Computed values

## monoclinic NaAlF4 (space group P21/c, no. 14)
DFT-r2SCAN results
hole effective mass at 12° from the c axis: 2.0 mₑ
effective mass of holes in the b direction: 8.2 mₑ
hole effective mass at 12 degrees from the direction perpendicular to the bc plane: 22 mₑ

## rhombohedral LiGeF3 (space group R-3, no. 148)
r2SCAN+rVV10 results
ab-plane hole mass: 1.4 mₑ
m*h,∥c: 1.1 mₑ

## trigonal RaMg2As2 (space group P-3m1, no. 164)
r2SCAN+rVV10 results
ab-plane hole mass: 0.59 mₑ
m*h,∥c: 0.93 mₑ

## monoclinic K3UPu2S6 (space group C2/m, no. 12)
r2SCAN+rVV10 results
effective mass of holes in the b direction: 2.5 mₑ
a-axis hole mass mh,a: 2.6 mₑ